Nb4Zn3 (P6/mmm) | HSE | elastic modulus C$_{33}$: 329.2 GPa | elastic modulus C$_{44}$: 89.78 GPa | ν (Hill average): 0.231 | polycrystalline P-wave velocity: 6.102 km s⁻¹ | polycrystalline shear wave velocity: 3.611 km s⁻¹ | Debye temperature from elastic constants: 471.6 K
Pt$_{2}$NiAgAl$_{6}$ (P3m1, No. 156) | optPBE-vdW | formation energy per atom: -0.65 eV atom⁻¹
Mg$_{3}$HfCo$_{8}$ (P3m1, No. 156) | MACE-MPA-0 (machine-learned potential) | lowest ω$_{opt}$(Γ) (< 0 if imaginary): 85.44 cm^-1
WRuCu (I4mm), +2% biaxial strain in the (110) plane | MACE-MPA-0 (machine-learned potential) | volume per atom: 14.1 Å^3/atom
Ga$_{7}$As$_{5}$Sb$_{2}$ (R3m, No. 160) | PET-OMAD-S+D3(BJ) (machine-learned potential) | elastic modulus C$_{44}$: 29.87 GPa | ν (Hill average): 0.274 | Vickers hardness (empirical model): 5.125 GPa | polycrystalline P-wave velocity: 4.417 km s⁻¹ | polycrystalline shear wave velocity: 2.466 km s⁻¹ | Debye temperature from elastic constants: 285.3 K
CdAsP (R3m, No. 160) | GGA-PBEsol (remark: without LO-TO splitting) | highest phonon wavenumber at q = 0 (without LO–TO splitting): 317 cm^-1
Rb$_{2}$HfClBr$_{5}$ (I4mm, No. 107) | rMGGAC (remark: doubtful) | average electron effective mass: 1.75 m₀
Rb$_{2}$HCl (P4/mmm, No. 123) | LDA | average electron effective mass: 0.53 m₀
ordered Cd$_{0.8}$Mg$_{0.2}$S$_{0.2}$Te$_{0.8}$ (Cm, No. 8) | r²SCAN | average electron effective mass: 0.13 m₀
InScPt2Ga2 (P-3m1), at 2.5 GPa | r²SCAN | volume per atom: 17.0 Å^3/atom
Cu3Se2 (R32) | HSE | average DOS within approximately ±0.2 eV of the Fermi level: 0.661 states/eV per atom
Ti$_{3}$Si$_{3}$CN$_{5}$ (P3m1, No. 156) | r²SCAN | average DOS within approximately ±0.4 eV of the Fermi level: 0.263 states/eV per atom
Li$_{2}$MgSn (F$\bar{4}$3m, No. 216) | r²SCAN | ν (Hill average): 0.191 | polycrystalline P-wave velocity: 4.862 km s⁻¹ | polycrystalline shear wave velocity: 3.005 km s⁻¹ | Debye temperature from elastic constants: 366.8 K
Ti$_{2}$ZnGa (P4/mmm, No. 123), +3.6% biaxial (001) strain at constant perpendicular cell length | HSE (remark: doubtful) | Fermi-surface average of v$_{F}$: 5.267 10⁵ m/s
ordered InP$_{0.25}$As$_{0.25}$Sb$_{0.5}$ (Pmm2, No. 25) | GGA-PBEsol | volume per atom: 30.6 Å^3/atom
PtPd2Te3Se3 (R3) | rev-vdW-DF2 | volume per atom: 22.3 Å^3/atom
TaCu$_{5}$Al$_{4}$ (P4/mmm, No. 123), constrained to the TaCo$_{5}$Al$_{4}$ lattice | LDA | calculated band-gap energy: 0.00 eV
Ba$_{2}$SrWS$_{6}$ (C2/m, No. 12) | r²SCAN | average electron effective mass: 0.47 m₀
C8H6I4 (P-1), at 3 GPa | HSE06+D3(BJ) | calculated band-gap energy: 2.98 eV
N (P$\bar{1}$, No. 2), under uniaxial strain of +0.75% in the [010] direction | rev-vdW-DF2 | volume per atom: 20.4 Å^3/atom
NbMoGa$_{6}$ (P4/mmm, No. 123) | r²SCAN | bulk modulus: 140 GPa
C$_{2}$N$_{4}$O$_{4}$S$_{3}$ (C2/c, No. 15) | r2SCAN+D3(BJ) | direction-averaged hole mass m$_{h}$ (harmonic mean): 3.292 m₀
USn (R$\bar{3}$m, No. 166), under uniaxial strain of +0.8% in the [0001] direction | HSE (remark: doubtful: it relaxed to a cell whose proportions differ from the given one's by over 8%) | calculated band-gap energy: 0.00 eV
C6H8N2S2 (P21/c), at 4.5 GPa | HISS+SOC | calculated min. direct gap: 2.329 eV
SrAuP (I$\bar{4}$m2, No. 119) | LDA | formation energy per atom: -0.91 eV atom⁻¹
SnAs$_{4}$Se$_{7}$ (P$\bar{3}$m1, No. 164) | rev-vdW-DF2 | volume per atom: 23.6 Å^3/atom
Sr$_{3}$Pd$_{3}$Ga$_{2}$Sn (Amm2, No. 38) | SevenNet-l3i5 (machine-learned potential) | volume per atom: 23.6 Å^3/atom
CoIn$_{6}$ (P4/mmm, No. 123), under uniaxial strain of +2% in the [100] direction | r²SCAN | average DOS within approximately ±0.2 eV of the Fermi level: 0.595 states/eV per atom | strain energy: 2.122 meV per atom | applied uniaxial stress (σ > 0 for tension): 1.288 GPa
MoPtAu (Cmmm, No. 65) | PBEsol+DMFT | maximum long-time d-shell magnetic moment in the paramagnetic phase: 0.158 μB | instantaneous d-shell moment (maximum over sites): 1.802 μB | effective mass enhancement: 1.097
C9H10P2 (P21) | HSE06+D3 (remark: doubtful) | average electron effective mass: 4.17 m₀
PbCa3S4 (Cmmm) | HSE | calculated band-gap energy: 3.14 eV
Ag3Sb2 (Ibam) | HSEsol | calculated band-gap energy: 0.00 eV